Within SOGGA11, AlB2-type Ga₂Ba (No. 191) is found to have an elastic stiffness coefficient c33 of 60.66 GPa, an elastic stiffness coefficient c44 of 20.09 GPa, a Poisson's ratio (Voigt–Reuss–Hill average) of 0.177, a vL (polycrystal) of 3.623 km s⁻¹, an isotropic aggregate VS of 2.270 km s⁻¹ and an elastic-constant Debye temperature TD of 236.7 K.
Within r2SCAN meta-GGA, W2PtCo2Si4 (P3m1) is found to have an elastic stiffness coefficient c33 of 301.4 GPa, an elastic stiffness coefficient c44 of 62.61 GPa, a Poisson's ratio (Voigt–Reuss–Hill average) of 0.377, a vL (polycrystal) of 5.364 km s⁻¹, an isotropic aggregate VS of 2.381 km s⁻¹ and an elastic-constant Debye temperature TD of 327.8 K.
Au₃Y₄Sb (No. 139) was studied in DFT (PBEsol), where its elastic stiffness coefficient c33 equals 119.2 GPa, its elastic stiffness coefficient c44 equals 8.75 GPa, its Poisson's ratio (Voigt–Reuss–Hill average) equals 0.410, its vL (polycrystal) equals 3.361 km s⁻¹, its isotropic aggregate VS equals 1.310 km s⁻¹ and its elastic-constant Debye temperature TD equals 154.9 K.
Within rVV10, Pt₄ZrSe₈Te₂ (No. 156) is found to have an elastic stiffness coefficient c33 of 40.72 GPa, an elastic stiffness coefficient c44 of 21.16 GPa and a Poisson's ratio (Voigt–Reuss–Hill average) of 0.261.